Simulation summary

compound, system, functional, remark, result
free pair of neutral silver and lutetium atoms, "lowest-energy state found, with respect to the isolated atoms", scalar-relativistic PBE0, not checked against measurements, pair interaction energy at an interatomic distance of 0.4 Å 7520.3 eV; pair interaction energy at an interatomic distance of 0.45 Å 5211.5 eV; pair interaction energy at an interatomic distance of 0.5 Å 3657.1 eV; pair interaction energy at an interatomic distance of 0.6 Å 1946.2 eV; pair interaction energy at an interatomic distance of 0.7 Å 1105.5 eV; pair interaction energy at an interatomic distance of 0.8 Å 642.5 eV
an isolated pair of neutral Fe and Tc atoms, "lowest electronic state found, relative to the separate atoms", scalar-relativistic CCSD(T), "not checked against measurements; less sure, as one determinant describes the pair poorly", pair interaction energy at an interatomic distance of 1.5 Å 5.023 eV; pair interaction energy at an interatomic distance of 1.8 Å 0.159 eV; pair interaction energy at an interatomic distance of 2 Å -0.673 eV
an isolated pair of neutral H and Ru atoms, "lowest electronic state found, relative to the separate atoms", scalar-relativistic CCSD(T), not checked against measurements, pair interaction energy at an interatomic distance of 1.2 Å -0.769 eV; pair interaction energy at an interatomic distance of 1.3 Å -1.866 eV
free pair of neutral tin and hafnium atoms, "lowest-energy state found, with respect to the isolated atoms", scalar-relativistic PBE0, not checked against measurements, pair interaction energy at an interatomic distance of 0.9 Å 430.2 eV; pair interaction energy at an interatomic distance of 1 Å 271.9 eV
free pair of neutral palladium and lanthanum atoms, "lowest-energy state found, with respect to the isolated atoms", scalar-relativistic PBE0, not checked against measurements, pair interaction energy at an interatomic distance of 1.4 Å 36.13 eV; pair interaction energy at an interatomic distance of 1.5 Å 21.22 eV; pair interaction energy at an interatomic distance of 1.6 Å 11.75 eV; pair interaction energy at an interatomic distance of 1.8 Å 1.858 eV; pair interaction energy at an interatomic distance of 2 Å -1.899 eV; pair interaction energy at an interatomic distance of 2.2 Å -3.095 eV
free pair of neutral oxygen and fluorine atoms, "lowest-energy state found, with respect to the isolated atoms", scalar-relativistic ωB97M-V, not checked against measurements; the basis may hold a barely bound electron too tightly, pair interaction energy at an interatomic distance of 0.7 Å 48.01 eV
free pair of neutral neon and indium atoms, "lowest-energy state found, with respect to the isolated atoms", scalar-relativistic r2SCAN, not checked against measurements, pair interaction energy at an interatomic distance of 1.8 Å 2.729 eV; pair interaction energy at an interatomic distance of 2 Å 1.270 eV; pair interaction energy at an interatomic distance of 2.2 Å 0.600 eV; pair interaction energy at an interatomic distance of 2.4 Å 0.279 eV; pair interaction energy at an interatomic distance of 2.6 Å 0.123 eV; pair interaction energy at an interatomic distance of 2.8 Å 0.048 eV
an isolated pair of neutral B and Sb atoms, "lowest electronic state found, relative to the separate atoms", scalar-relativistic MP2, not checked against measurements, pair interaction energy at an interatomic distance of 0.4 Å 1016.1 eV; pair interaction energy at an interatomic distance of 0.45 Å 754.0 eV; pair interaction energy at an interatomic distance of 0.5 Å 567.7 eV; pair interaction energy at an interatomic distance of 0.6 Å 325.8 eV; pair interaction energy at an interatomic distance of 0.7 Å 191.4 eV; pair interaction energy at an interatomic distance of 0.8 Å 116.7 eV
free pair of neutral phosphorus and tellurium atoms, "lowest-energy state found, with respect to the isolated atoms", scalar-relativistic r2SCAN, not checked against measurements, pair interaction energy at an interatomic distance of 0.6 Å 858.1 eV; pair interaction energy at an interatomic distance of 0.7 Å 518.7 eV; pair interaction energy at an interatomic distance of 0.8 Å 318.0 eV; pair interaction energy at an interatomic distance of 0.9 Å 202.6 eV; pair interaction energy at an interatomic distance of 1 Å 133.9 eV; pair interaction energy at an interatomic distance of 1.1 Å 90.63 eV
free pair of neutral xenon and platinum atoms, "lowest-energy state found, with respect to the isolated atoms", scalar-relativistic r2SCAN, "not checked against measurements; lacks spin-orbit coupling, which matters here", pair interaction energy at an interatomic distance of 2 Å 2.134 eV; pair interaction energy at an interatomic distance of 2.2 Å -0.003 eV; pair interaction energy at an interatomic distance of 2.4 Å -0.504 eV
free pair of neutral lithium and platinum atoms, "lowest-energy state found, with respect to the isolated atoms", scalar-relativistic PBE0, "not checked against measurements; lacks spin-orbit coupling, which matters here", pair interaction energy at an interatomic distance of 1.3 Å 5.598 eV; pair interaction energy at an interatomic distance of 1.4 Å 3.015 eV; pair interaction energy at an interatomic distance of 1.5 Å 1.320 eV; pair interaction energy at an interatomic distance of 1.6 Å 0.152 eV; pair interaction energy at an interatomic distance of 1.8 Å -1.614 eV
free pair of neutral neon and gallium atoms, "lowest-energy state found, with respect to the isolated atoms", scalar-relativistic LDA, not checked against measurements, pair interaction energy at an interatomic distance of 0.45 Å 837.5 eV; pair interaction energy at an interatomic distance of 0.5 Å 613.9 eV; pair interaction energy at an interatomic distance of 0.6 Å 351.3 eV; pair interaction energy at an interatomic distance of 0.7 Å 214.6 eV; pair interaction energy at an interatomic distance of 0.8 Å 131.7 eV; pair interaction energy at an interatomic distance of 0.9 Å 78.98 eV
free pair of neutral tin and tantalum atoms, "lowest-energy state found, with respect to the isolated atoms", scalar-relativistic LDA, "not checked against measurements; lacks spin-orbit coupling, which matters here", pair interaction energy at an interatomic distance of 1.8 Å 6.558 eV; pair interaction energy at an interatomic distance of 2 Å 0.252 eV; pair interaction energy at an interatomic distance of 2.2 Å -2.469 eV; pair interaction energy at an interatomic distance of 2.4 Å -3.331 eV
free pair of neutral beryllium and barium atoms, "lowest-energy state found, with respect to the isolated atoms", scalar-relativistic CCSD(T), not checked against measurements, pair interaction energy at an interatomic distance of 0.4 Å 912.1 eV; pair interaction energy at an interatomic distance of 0.45 Å 682.9 eV; pair interaction energy at an interatomic distance of 0.6 Å 309.9 eV; pair interaction energy at an interatomic distance of 0.7 Å 193.1 eV; pair interaction energy at an interatomic distance of 0.8 Å 126.8 eV; pair interaction energy at an interatomic distance of 0.9 Å 86.84 eV
an isolated pair of neutral Te and Hf atoms, "lowest electronic state found, relative to the separate atoms", scalar-relativistic Hartree-Fock, "not checked against measurements; lacks spin-orbit coupling, which matters here", pair interaction energy at an interatomic distance of 1.1 Å 195.4 eV; pair interaction energy at an interatomic distance of 1.2 Å 131.1 eV; pair interaction energy at an interatomic distance of 1.3 Å 88.33 eV; pair interaction energy at an interatomic distance of 1.4 Å 60.21 eV; pair interaction energy at an interatomic distance of 1.5 Å 41.61 eV; pair interaction energy at an interatomic distance of 1.6 Å 28.30 eV
free pair of neutral palladium and bismuth atoms, "lowest-energy state found, with respect to the isolated atoms", scalar-relativistic r2SCAN, not checked against measurements, pair interaction energy at an interatomic distance of 0.9 Å 512.3 eV; pair interaction energy at an interatomic distance of 1 Å 325.3 eV; pair interaction energy at an interatomic distance of 1.1 Å 211.1 eV
system of two uncharged Kr atoms in free space, "lowest-energy state found, with respect to the isolated atoms", scalar-relativistic LDA, the same calculation in r2SCAN missed its lab check on noble gases' repulsion below 80 eV, pair interaction energy at an interatomic distance of 3.5 Å -0.029 eV; pair interaction energy at an interatomic distance of 3.75 Å -0.035 eV
an isolated pair of neutral Ti and I atoms, "lowest electronic state found, relative to the separate atoms", scalar-relativistic LDA, not checked against measurements, pair interaction energy at an interatomic distance of 1.2 Å 77.15 eV; pair interaction energy at an interatomic distance of 1.3 Å 51.54 eV; pair interaction energy at an interatomic distance of 1.4 Å 34.10 eV; pair interaction energy at an interatomic distance of 1.5 Å 22.15 eV; pair interaction energy at an interatomic distance of 1.6 Å 13.45 eV; pair interaction energy at an interatomic distance of 1.8 Å 3.386 eV
free pair of neutral helium and selenium atoms, "lowest-energy state found, with respect to the isolated atoms", scalar-relativistic r2SCAN, not checked against measurements, pair interaction energy at an interatomic distance of 1.3 Å 3.474 eV; pair interaction energy at an interatomic distance of 1.4 Å 2.638 eV; pair interaction energy at an interatomic distance of 1.5 Å 2.168 eV; pair interaction energy at an interatomic distance of 1.6 Å 1.912 eV; pair interaction energy at an interatomic distance of 1.8 Å 1.392 eV; pair interaction energy at an interatomic distance of 2 Å 0.734 eV
free pair of neutral sodium and rhodium atoms, "lowest-energy state found, with respect to the isolated atoms", scalar-relativistic r2SCAN, not checked against measurements, pair interaction energy at an interatomic distance of 1.8 Å 1.856 eV; pair interaction energy at an interatomic distance of 2 Å 0.273 eV; pair interaction energy at an interatomic distance of 2.2 Å -0.697 eV; pair interaction energy at an interatomic distance of 2.4 Å -1.176 eV
free pair of neutral argon and germanium atoms, "lowest-energy state found, with respect to the isolated atoms", scalar-relativistic ωB97M-V, not checked against measurements, pair interaction energy at an interatomic distance of 1.1 Å 67.99 eV; pair interaction energy at an interatomic distance of 1.2 Å 45.70 eV; pair interaction energy at an interatomic distance of 1.3 Å 30.63 eV; pair interaction energy at an interatomic distance of 1.4 Å 20.56 eV; pair interaction energy at an interatomic distance of 1.5 Å 13.85 eV; pair interaction energy at an interatomic distance of 1.6 Å 9.373 eV
an isolated pair of neutral Sc and Re atoms, "lowest electronic state found, relative to the separate atoms", scalar-relativistic Hartree-Fock, not checked against measurements, pair interaction energy at an interatomic distance of 0.3 Å 8897.8 eV; pair interaction energy at an interatomic distance of 0.35 Å 5947.0 eV; pair interaction energy at an interatomic distance of 0.4 Å 4075.8 eV; pair interaction energy at an interatomic distance of 0.45 Å 2852.8 eV; pair interaction energy at an interatomic distance of 0.5 Å 2048.5 eV; pair interaction energy at an interatomic distance of 0.6 Å 1128.9 eV
free pair of neutral oxygen and arsenic atoms, "lowest-energy state found, with respect to the isolated atoms", scalar-relativistic ωB97M-V, not checked against measurements, pair interaction energy at an interatomic distance of 0.45 Å 733.7 eV; pair interaction energy at an interatomic distance of 0.5 Å 536.1 eV; pair interaction energy at an interatomic distance of 0.6 Å 304.8 eV; pair interaction energy at an interatomic distance of 0.7 Å 183.3 eV; pair interaction energy at an interatomic distance of 0.8 Å 110.2 eV; pair interaction energy at an interatomic distance of 0.9 Å 62.76 eV
free pair of neutral potassium and tin atoms, "lowest-energy state found, with respect to the isolated atoms", scalar-relativistic Hartree-Fock, not checked against measurements, pair interaction energy at an interatomic distance of 1.2 Å 79.34 eV; pair interaction energy at an interatomic distance of 1.3 Å 55.89 eV; pair interaction energy at an interatomic distance of 1.4 Å 39.47 eV; pair interaction energy at an interatomic distance of 1.5 Å 28.04 eV; pair interaction energy at an interatomic distance of 1.6 Å 20.13 eV; pair interaction energy at an interatomic distance of 1.8 Å 10.79 eV
free pair of neutral argon and indium atoms, "lowest-energy state found, with respect to the isolated atoms", scalar-relativistic MP2, not checked against measurements, pair interaction energy at an interatomic distance of 0.7 Å 557.0 eV; pair interaction energy at an interatomic distance of 0.8 Å 336.8 eV; pair interaction energy at an interatomic distance of 0.9 Å 213.5 eV; pair interaction energy at an interatomic distance of 1 Å 141.3 eV; pair interaction energy at an interatomic distance of 1.1 Å 96.34 eV; pair interaction energy at an interatomic distance of 1.2 Å 66.61 eV
free pair of neutral iron and tantalum atoms, "lowest-energy state found, with respect to the isolated atoms", scalar-relativistic PBE0, "not checked against measurements; lacks spin-orbit coupling, which matters here", pair interaction energy at an interatomic distance of 1 Å 120.2 eV; pair interaction energy at an interatomic distance of 1.1 Å 68.98 eV; pair interaction energy at an interatomic distance of 1.2 Å 38.77 eV; pair interaction energy at an interatomic distance of 1.3 Å 20.81 eV; pair interaction energy at an interatomic distance of 1.4 Å 10.40 eV; pair interaction energy at an interatomic distance of 1.5 Å 4.585 eV
free pair of neutral boron and iodine atoms, "lowest-energy state found, with respect to the isolated atoms", scalar-relativistic r2SCAN, not checked against measurements, pair interaction energy at an interatomic distance of 1.1 Å 39.09 eV; pair interaction energy at an interatomic distance of 1.2 Å 24.63 eV; pair interaction energy at an interatomic distance of 1.3 Å 14.66 eV; pair interaction energy at an interatomic distance of 1.4 Å 7.899 eV; pair interaction energy at an interatomic distance of 1.5 Å 3.401 eV; pair interaction energy at an interatomic distance of 1.6 Å 0.459 eV
free pair of neutral manganese and bismuth atoms, "lowest-energy state found, with respect to the isolated atoms", scalar-relativistic LDA, not checked against measurements, pair interaction energy at an interatomic distance of 0.35 Å 7490.3 eV; pair interaction energy at an interatomic distance of 0.4 Å 5119.3 eV; pair interaction energy at an interatomic distance of 0.45 Å 3625.5 eV; pair interaction energy at an interatomic distance of 0.5 Å 2631.1 eV; pair interaction energy at an interatomic distance of 0.6 Å 1424.7 eV; pair interaction energy at an interatomic distance of 0.7 Å 803.3 eV
an isolated pair of neutral O and Hg atoms, "lowest electronic state found, relative to the separate atoms", scalar-relativistic LDA, not checked against measurements, pair interaction energy at an interatomic distance of 0.2 Å 9999.7 eV; pair interaction energy at an interatomic distance of 0.25 Å 6196.7 eV; pair interaction energy at an interatomic distance of 0.3 Å 4005.8 eV; pair interaction energy at an interatomic distance of 0.35 Å 2687.2 eV; pair interaction energy at an interatomic distance of 0.4 Å 1874.1 eV; pair interaction energy at an interatomic distance of 0.45 Å 1346.3 eV
free pair of neutral sulfur and tellurium atoms, "lowest-energy state found, with respect to the isolated atoms", scalar-relativistic Hartree-Fock, not checked against measurements, pair interaction energy at an interatomic distance of 2.2 Å -1.392 eV
free pair of neutral tin and rhenium atoms, "lowest-energy state found, with respect to the isolated atoms", scalar-relativistic Hartree-Fock, "not checked against measurements; lacks spin-orbit coupling, which matters here", pair interaction energy at an interatomic distance of 1.1 Å 192.1 eV; pair interaction energy at an interatomic distance of 1.2 Å 127.9 eV; pair interaction energy at an interatomic distance of 1.3 Å 86.28 eV; pair interaction energy at an interatomic distance of 1.4 Å 59.08 eV; pair interaction energy at an interatomic distance of 1.5 Å 40.14 eV; pair interaction energy at an interatomic distance of 1.6 Å 27.02 eV
system of two uncharged Ta atoms in free space, "lowest-energy state found, with respect to the isolated atoms", scalar-relativistic ωB97M-V, "not checked against measurements; lacks spin-orbit coupling, which matters here", pair interaction energy at an interatomic distance of 1.1 Å 152.9 eV; pair interaction energy at an interatomic distance of 1.2 Å 91.74 eV; pair interaction energy at an interatomic distance of 1.3 Å 54.58 eV; pair interaction energy at an interatomic distance of 1.4 Å 31.74 eV; pair interaction energy at an interatomic distance of 1.5 Å 17.81 eV; pair interaction energy at an interatomic distance of 1.6 Å 9.508 eV